Simulation summary

compound; symmetry; case; functional; Seebeck coefficient with 10²⁰ electrons per cm³ at 900 K from the bands alone [μV/K]; conductivity mass with 10²⁰ electrons per cm³ at 900 K [mₑ]; complexity factor with 10²⁰ electrons per cm³ at 900 K; peak power factor with electrons at 900 K for 10 fs [μW/(cm K²)]; peak power factor with electrons at 900 K for 10 fs along the best axis [μW/(cm K²)]; ratio of the best axis's peak power factor with electrons at 900 K to the worst axis's at that doping
magnesium zinc telluride (MgZn2Te3); #44; temperature: 900, bands: hse06, doping: 20; Boltzmann transport at a constant relaxation time (r2SCAN's bands fitted to HSE06's, with spin-orbit coupling); -151; 0.26; 2.3; 60.9; 94.1; 2.1